Calculated properties

crystal & symmetry & system & functional & remark & result \\
\hline
A-type gadolinium oxide & - & substitutional As on the O site (4-fold site), on 1 of 18 sublattice sites & DFT (PBEsol) & - & net μ$_{spin}$ per cell 85 Bohr magnetons; largest on-site spin moment 6.879 Bohr magnetons \\
AlGaNiO$_4$ & Imma & neutral vacant O site (next to 1 Al, 1 Ga and 2 Ni), 28-atom host supercell & DFT (r2SCAN) & not the ground state & net μ$_{spin}$ per cell 8 Bohr magnetons; largest on-site spin moment 1.658 Bohr magnetons \\
Al$_2$SSe$_2$ & I4$_1$md & substitutional As on the S site, on 1 of 6 sublattice sites & r2SCAN+rVV10 & - & net μ$_{spin}$ per cell 1 Bohr magnetons; largest on-site spin moment 0.425 Bohr magnetons \\
AlAsGa$_7$Sb$_7$ & R3m & neutral antisite Al on the Sb sublattice (site 7 of 7), 48-atom host supercell & r2SCAN+D3(BJ) & doubtful & net μ$_{spin}$ per cell 0.382 Bohr magnetons; largest on-site spin moment 0.037 Bohr magnetons \\
O$_3$PtSr & Cmcm & neutral vacant Pt site, 30-atom host supercell & LAK & doubtful: the moment doesn't fit the electron count, so bands are partly filled on this k-mesh & net μ$_{spin}$ per cell 2.885 Bohr magnetons; largest on-site spin moment 0.330 Bohr magnetons \\
Ni6ZnSn & P-6m2 & Co substituting for Ni (site 2 of 2), 1 in 18 & DFT (PBEsol) & doubtful & net μ$_{spin}$ per cell 4.279 Bohr magnetons \\
MoS$_2$Se$_2$V & P-6m2 & substitutional Al on the Mo site, on 1 of 4 sublattice sites & HSE06+D3(BJ) & - & net μ$_{spin}$ per cell 7.458 Bohr magnetons; largest on-site spin moment 1.236 Bohr magnetons \\
F$_8$Ni$_2$SrZn & Cmmm & substitutional S on the F site (next to 2 Ni and 1 Zn), on 1 of 32 sublattice sites & DFT (PBEsol) & - & net μ$_{spin}$ per cell 17 Bohr magnetons; largest on-site spin moment 1.682 Bohr magnetons \\
Cs2CoS2F & P-3m1 & neutral F interstitial, 24-atom cell & DFT (PBEsol) & - & net μ$_{spin}$ per cell 1 Bohr magnetons; largest on-site spin moment 0.120 Bohr magnetons \\
chalcopyrite copper aluminum diselenide & - & substitutional Sn on the Se site, on 1 of 16 sublattice sites & optB88-vdW & doubtful & net μ$_{spin}$ per cell 0.220 Bohr magnetons; largest on-site spin moment 0.085 Bohr magnetons \\
Na5LaW4O16 & I41/a & Hg substituting for Na (6-fold site), 1 in 10 & r2SCAN+rVV10 & - & net μ$_{spin}$ per cell 1 Bohr magnetons; largest on-site spin moment 0.425 Bohr magnetons \\
LaAlB2O6 & R-3 & Ca substituting for La, 1 in 4 & DFT (r2SCAN) & - & net μ$_{spin}$ per cell 1 Bohr magnetons; largest on-site spin moment 0.049 Bohr magnetons \\
Fe2Si & P4/mmm & Os substituting for Fe (next to 12 Fe and 2 Si), 1 in 16 & DFT (PBEsol) & doubtful & net μ$_{spin}$ per cell 8 Bohr magnetons \\
orthorhombic potassium niobate & - & substitutional Si on the O site (6-fold site), on 1 of 18 sublattice sites & AM05 & - & net μ$_{spin}$ per cell 1.999 Bohr magnetons \\
hexagonal yttrium oxide & P-3m1 & substitutional Ta on the Y site, on 1 of 18 sublattice sites & DFT-LDA & - & net μ$_{spin}$ per cell 2 Bohr magnetons; largest on-site spin moment 1.151 Bohr magnetons \\
Cs4Re6Se13 & C2/c & Os substituting for Re (site 2 of 3), 1 in 12 & AM05 & doubtful: the run may have ended in a false, metastable or unconverged electronic or spin state & net μ$_{spin}$ per cell 0.000 Bohr magnetons; largest on-site spin moment 0.001 Bohr magnetons \\
rock-salt ZnO & Fm-3m & N substituting for O, 25% N & mBJ & - & net μ$_{spin}$ per cell 0.972 Bohr magnetons; largest on-site spin moment 0.483 Bohr magnetons \\
chalcopyrite magnesium silicon phosphide & I-42d & substitutional Ir on the Mg site, on 1 of 10 sublattice sites & DFT (PBEsol) & doubtful: the moment doesn't fit the electron count, so bands are partly filled on this k-mesh & net μ$_{spin}$ per cell 0.524 Bohr magnetons; largest on-site spin moment 0.168 Bohr magnetons \\
HfS$_2$Se$_2$Zr & P3m1 & substitutional Cl on the S site (site 3 of 4), on 1 of 12 sublattice sites & r2SCAN+D3(BJ) & doubtful: the moment doesn't fit the electron count, so bands are partly filled on this k-mesh & net μ$_{spin}$ per cell 0.619 Bohr magnetons; largest on-site spin moment 0.111 Bohr magnetons \\
Ni3V2O8 & Cmce & Ru substituting for V, 1 in 4 & TM & - & net μ$_{spin}$ per cell 11 Bohr magnetons; largest on-site spin moment 1.577 Bohr magnetons \\
nickel orthosilicate spinel & - & substitutional F on the O site, on 1 of 16 sublattice sites & r2SCAN+rVV10 & - & net μ$_{spin}$ per cell 15 Bohr magnetons; largest on-site spin moment 1.694 Bohr magnetons \\
CaRb$_2$Se$_4$Th & P2/m & substitutional Gd on the Th site, on 1 of 4 sublattice sites & DFT (r2SCAN) & doubtful & net μ$_{spin}$ per cell 6.62 Bohr magnetons; largest on-site spin moment 6.992 Bohr magnetons \\
Si2N2O & Cmc21 & Co substituting for Si, 1 in 16 & DFT (PBEsol) & - & net μ$_{spin}$ per cell 5 Bohr magnetons; largest on-site spin moment 2.795 Bohr magnetons \\
RbTe & Pbam & substitutional Ca on the Rb site, on 1 of 16 sublattice sites & SCAN+rVV10 & - & net μ$_{spin}$ per cell 1 Bohr magnetons; largest on-site spin moment 0.118 Bohr magnetons \\
MgLa2GeO6 & R-3 & Cu substituting for Mg, 1 in 4 & DFT (PBEsol) & - & net μ$_{spin}$ per cell 1 Bohr magnetons; largest on-site spin moment 0.621 Bohr magnetons \\
Al$_2$In$_3$N$_5$ & Imm2 & neutral vacant Al site, 30-atom host supercell & DFT-LDA & - & net μ$_{spin}$ per cell 3 Bohr magnetons; largest on-site spin moment 0.633 Bohr magnetons \\
BGe$_5$N$_8$ & P1 & widely separated impurity pair & OFR2 & doubtful: the moment doesn't fit the electron count, so bands are partly filled on this k-mesh & net μ$_{spin}$ per cell 1.5 Bohr magnetons; largest on-site spin moment 0.426 Bohr magnetons \\
stannite Cu2CdSnSe4 & I-42m & Ru substituting for Sn, 1 in 4 & DFT (PBEsol) & doubtful & net μ$_{spin}$ per cell 0.220 Bohr magnetons; largest on-site spin moment 0.078 Bohr magnetons \\
Ca$_2$H$_6$LiTc & Fm-3m & substitutional Fe on the Tc site, on 1 of 4 sublattice sites & AM05 & - & net μ$_{spin}$ per cell 1.001 Bohr magnetons; largest on-site spin moment 0.724 Bohr magnetons \\
lithium orthotantalate (Li$_3$TaO$_4$) & P2/c & substitutional Mg on the Li site (site 3 of 3), on 1 of 12 sublattice sites & DFT (PBEsol) & doubtful: the moment doesn't fit the electron count, so bands are partly filled on this k-mesh & net μ$_{spin}$ per cell 0.890 Bohr magnetons; largest on-site spin moment 0.173 Bohr magnetons \\
Ca$_2$O$_8$Ru$_3$ & P1 & substitutional Ir on the Ru site (site 2 of 3), on 1 of 6 sublattice sites & DFT (r2SCAN) & - & net μ$_{spin}$ per cell 5 Bohr magnetons; largest on-site spin moment 1.296 Bohr magnetons \\
potassium magnesium chloride (KMgCl$_3$) & P4/mbm & neutral vacant Cl site (2-fold site), 40-atom host supercell & TASK & - & net μ$_{spin}$ per cell 1 Bohr magnetons; largest on-site spin moment 0.033 Bohr magnetons \\